DFT results

With TASK, we obtain for a substitutional Fe impurity at the Pt site in a sheet of PtS2 (25% Fe) an E_vac − EF of 5.6 eV. Calculations on tetragonal Y2PoTe [#123] with PET-MAD-S 1.6 (machine-learned potential) yield an atomic volume of 30 Å³/atom. With r2SCAN, we obtain for V4Se3S [Pm] a density ρ of 6.381 g/cc, an average distance from each atom to its closest neighbor of 2.409 Å, a lattice constant a of 5.907 Å, a unit-cell edge length b of 3.335 Å, a c-axis lattice parameter of 6.245 Å and an angle between the a and c axes of the conventional cell of 90.65 deg. Calculations on a substitutional Zn impurity at the Fe site in rhombohedral FeCo3PtNi3 [#166] (1 in 4) with HSE06 (remark: doubtful: it includes the strain energy of another functional's geometry) yield a substitutional energy of 0.3 eV. Calculations on a (0001) slab of hexagonal Pd3In [#194] (9.1 Å film) with HSE12 (remark: doubtful: it includes the strain energy of another functional's geometry) yield a surface energy γ of 1.3 J/m². With MN15-L, we obtain for hexagonal Mg14CuBi [#187] a DOS within ~0.4 eV of EF of 0.345 states/eV per atom. Calculations on a substitutional Ag impurity at the Sn site in hexagonal Ti3Sn (16.7% Ag) with HISS (remark: doubtful: the average over energy may be far from the value at the Fermi level itself, and can even change the other way) yield a DOS within ~0.4 eV of EF of 0.607 states/eV per atom. With r2SCAN+rVV10, we obtain for a neutral Sn vacancy (site 2 of 2) in TaSn4Se10 [P-3m1] (45-atom cell, from the pure elements) (remark: doubtful: it includes the strain energy of another functional's geometry) an E_form of 2.8 eV. With PET-OMAD-S (machine-learned potential), we obtain for a neutral Cu antisite on the Pt site in tetragonal PtCu2Al [#119] (32-atom cell, from the pure elements) an E_form of 1.2 eV. Calculations on tetragonal Rb2MoOBr5 [#107] with DD-PBE0 yield a theoretical max. energy gap near EF of 3.630 eV, a theoretical highest occupied to lowest unoccupied eigenvalue gap of 3.630 eV and a largest atomic spin magnetic moment of 0.918 Bohr magnetons. Calculations on a neutral Sn vacancy defect in cubic Sr2InSn [#225] (32-atom cell, from the pure elements) with HSE06 (remark: doubtful: it includes the strain energy of another functional's geometry) yield an E_form of 1.4 eV. Calculations on a neutral Mg vacancy (10-fold site) in Ba2Mg17 [R-3m] (38-atom cell, Ba-rich) with r2SCAN yield an E_form of 1.0 eV. With PBEsol, we obtain for monoclinic La4Ag2As4SO [#8] an atomic volume of 23 Å³/atom. With PET-MAD-S 1.6 (machine-learned potential), we obtain for a substitutional Pb impurity at the Cu site in monoclinic LaCuZr2N4 [#11] (1 in 4) a substitutional energy of 4.2 eV. Calculations on a (100) slab of tetragonal WRh3 [#139] (9.5 Å film) with r2SCAN yield a surface energy γ of 2.9 J/m². With r2SCAN+SOC, we obtain for a neutral Te vacancy defect (site 1 of 4) in orthorhombic ordered CdS0.125Te0.875 [#38] (32-atom cell, from the pure elements) (remark: doubtful: it includes the strain energy of another functional's geometry) an E_form of 2.7 eV.